Computed values

formula  method  remark  bond dissociation energy D_0 [eV]
gas-phase dissociation CrO2(OH)(OtBu) → CrO2(OtBu) + OH  r2SCAN-D4//ωB97X-D3(BJ)  not checked against measurements; the double hybrid and the other functionals disagree  3.79